First-principles data

Formula & Symmetry & Method & Rigidity modulus [GPa] & Young's modulus (Y) [GPa] \\
\hline
Mo2O6·H2O & Cm & DFT (r2SCAN) & 28 & 70 \\
columbite-type zinc metavanadate & - & r2SCAN+U & 62 & 166 \\
Ra2BaNb2O8 & C2/c, #15 & DFT (r2SCAN) & 24 & 65 \\
CdSb2 & P21/c, #14 & r2SCAN+rVV10 & 15 & 41 \\
MgV2O4 & I41/amd, #141 & DFT (r2SCAN) & 67 & 178 \\
Ti2SnO6 & P-31m, #162 & DFT (r2SCAN) & 119 & 303 \\
KBa3Ti2Ta2O12 & P-4m2 & DFT (r2SCAN) & 114 & 284 \\
TiW2O6 & P42/mnm, #136 & r2SCAN+U & 75 & 205 \\
Rb2AgAsSe4 & Fddd, #70 & r2SCAN+rVV10 & 7 & 19 \\
LiZnAlS3 & Cc, #9 & DFT (r2SCAN) & 27 & 70 \\
LiTlFe4O8 & F-43m & r2SCAN+U & 56 & 149 \\
Nb(BO3)(TeO3) & P3, #143 & r2SCAN+rVV10 & 46 & 106 \\